DFT results

Q: What does GGA-PBEsol give for a perovskite-type SrTiO3/BaTiO3 superlattice with (001) interfaces (2:2 cation layers per repeat, no external stress) (remark: not checked against measurements)?
A: The E_form from 0.5 perovskite-type SrTiO3 and 0.5 perovskite-type BaTiO3 is 13.8 meV per formula unit.